DFT results

We ran r²SCAN on the (110) surface plane of Sr2ZnN2 [#139] (outermost layer Sr2ZnN2, subsurface Sr2ZnN2) and found that its computed gap at face is 1.14 eV.